Calculated properties

Cu2CoScO5 [No. 4] by r2SCAN+U => mean atomic volume 10.7 Å3/atom
KNaAg2(NO3)2F2 [Imm2], (130) surface by r2SCAN meta-GGA (remark: perhaps lowered by a distortion) => surface energy 0.22 J/m2
Ni3AlSn [P2/m] by r2SCAN meta-GGA => mean atomic volume 13.5 Å3/atom
L12 Mn3Sb [Pm-3m] by r2SCAN meta-GGA => mean atomic volume 16.3 Å3/atom
RuIr2O6 [P42/mnm], double counting: fixed, bands: pbesol, kelvin: 600 by PBEsol+DMFT at 600 K with a fixed double counting => magnetic-ion PDOS normalized to the total DOS at the poorer DMFT gap edge (0 when the gap is absent or determined by a wide band) 0.00 %
Mg3Cd2O5 [P21/m] by r2SCAN meta-GGA => net spin moment 0.00 μ_B/atom
Hf2TiN4 [No. 62] by r2SCAN+rVV10 => ΔHf -1.85 eV per atom
IrWSe5 [No. 1] by r2SCAN+rVV10 => D_calc 8.36 g/cm^3, decomposition energy (negative if stable) 39 meV per atom, cohesion energy 4.63 eV per atom, DOS at the Fermi level 0.26 per eV per atom
KBe5Al4B11O28 [P2] by r2SCAN meta-GGA => shear elastic modulus 150 GPa, E-modulus 361 GPa
Mn7Ga3Al2 [P4/mmm] by r2SCAN meta-GGA => shear elastic modulus 55 GPa, E-modulus 127 GPa
FeCN3H6S2 [No. 12] by r2SCAN+rVV10 => mean atomic volume 11.8 Å3/atom
Te2S5 [No. 19] by r2SCAN meta-GGA => ΔHf 0.06 eV per atom
Na9Fe4Mo5O24(PO4) [No. 160] by r2SCAN+U => site magnetic moment (max.) 3.81 μB, min(E_non-FM) − EFM -208 meV per magnetic atom
AlRhZrO5 [No. 14] by r2SCAN meta-GGA => D_calc 6.01 g/cm^3, decomposition energy (negative if stable) 77 meV per atom, cohesion energy 6.27 eV per atom
Fe7Co3Al10 [No. 10] by r2SCAN meta-GGA => D_calc 5.70 g/cm^3, decomposition energy (negative if stable) 35 meV per atom
Cs2AuBi [No. 84] by r2SCAN meta-GGA => D_calc 6.13 g/cm^3, decomposition energy (negative if stable) 12 meV per atom, cohesion energy 2.30 eV per atom
Y2Rh3AuHg2 [Cmmm], (110) surface by r2SCAN+rVV10 => work function 4.32 eV
KBiTe [No. 164] by optB86b-vdW => ΔHf -0.47 eV per atom
Ti2TaO2N3 [Cmcm], (010) surface by r2SCAN meta-GGA => surface energy 0.95 J/m2
Ti3CrFe2N [No. 227] by r2SCAN meta-GGA => shear elastic modulus 125 GPa, E-modulus 307 GPa
CuMn2WO6 [No. 1] by r2SCAN+U => shear elastic modulus 45 GPa, E-modulus 122 GPa
Ca3ScAlSb4 [Pnma] by r2SCAN+rVV10 => mean atomic volume 28.6 Å3/atom
CuFeHf2O6 [No. 2] by r2SCAN+U => ΔHf -2.77 eV per atom
Bi2Cu2Se5 [No. 166] by HSE06+D3 => mean atomic volume 23.9 Å3/atom